DFT results

LiCrGe$_2$O$_6$ (space group Cm) by r2SCAN+U => density 5.30 g/cm^3, energy relative to competing phases 55 meV/atom
cesium potassium bismuth chloride (Cs$_2$KBiCl$_6$) (space group P2$_1$/c) by r2SCAN+rVV10 => density 3.49 g/cm^3, energy relative to competing phases 7 meV/atom, cohesive energy per atom 3.24 eV atom⁻¹
Na2PdH6 (space group Fm-3m) by r2SCAN+rVV10 => density 2.80 g/cm^3, energy relative to competing phases -7 meV/atom, cohesive energy per atom 2.55 eV atom⁻¹
ThTeBr2 (space group Cmc21) by r2SCAN+rVV10 => density 6.63 g/cm^3, energy relative to competing phases 41 meV/atom, cohesive energy per atom 4.68 eV atom⁻¹
defect chalcopyrite ZnIn$_2$Se$_4$ by r2SCAN+rVV10 => density 5.41 g/cm^3, energy relative to competing phases -19 meV/atom, cohesive energy per atom 3.28 eV atom⁻¹; vs lab value: density 5.36 g/cm³ (tetragonal, directly measured, not X-ray)
CaPbHg6Cl18 (space group C2) by HSE06+D3 => density 4.79 g/cm^3
lithium beryllium nitride (LiBeN) (space group P2$_1$/c) by DFT (r2SCAN) => density 2.10 g/cm^3, energy relative to competing phases 46 meV/atom, cohesive energy per atom 4.34 eV atom⁻¹
CsAu$_4$Sn$_5$ intermetallic (space group P$\bar{6}$m2) by DFT-PBE => density 8.86 g/cm^3, energy relative to competing phases 30 meV/atom, cohesive energy per atom 3.08 eV atom⁻¹, density of states at the Fermi energy 0.37 per eV per atom
neodymium nickel carbide (NdNiC$_2$) (space group Amm2) by DFT (r2SCAN) => density 7.13 g/cm^3, density of states at the Fermi energy 0.39 per eV per atom
titanium cadmium nitride (Ti$_2$Cd$_4$N) (space group P$\bar{3}$m1) by DFT (r2SCAN) => density 7.82 g/cm^3, energy relative to competing phases 1 meV/atom, cohesive energy per atom 3.28 eV atom⁻¹, density of states at the Fermi energy 0.36 per eV per atom
LaAl$_2$ intermetallic (space group P6/mmm) by DFT (r2SCAN) => density 4.15 g/cm^3, energy relative to competing phases 26 meV/atom, cohesive energy per atom 4.22 eV atom⁻¹, density of states at the Fermi energy 0.53 per eV per atom; vs lab value: LaAl2 (Fd-3m): density 4.74 g/cm³ (X-ray density)
K$_2$Zn(SO$_3$)$_2$ (space group R$\bar{3}$m) by DFT (r2SCAN) => density 3.37 g/cm^3, cohesive energy per atom 4.08 eV atom⁻¹
Ba$_2$PtAg intermetallic (space group Fm$\bar{3}$m) by DFT (r2SCAN) => density 7.96 g/cm^3, cohesive energy per atom 3.68 eV atom⁻¹, density of states at the Fermi energy 0.49 per eV per atom
ZrRu$_2$SiC (space group Cmcm) by DFT (r2SCAN) => density 7.84 g/cm^3, cohesive energy per atom 6.68 eV atom⁻¹, density of states at the Fermi energy 0.37 per eV per atom
silver titanium sulfide (AgTi$_2$S$_4$) (space group P3m1) by vdW-DF-cx => density 4.42 g/cm^3, energy relative to competing phases 69 meV/atom, density of states at the Fermi energy 0.56 per eV per atom
thallium molybdenum oxide (Tl$_2$MoO$_6$) (space group I$\bar{4}$2m) by r2SCAN+U => density 7.90 g/cm^3, energy relative to competing phases 52 meV/atom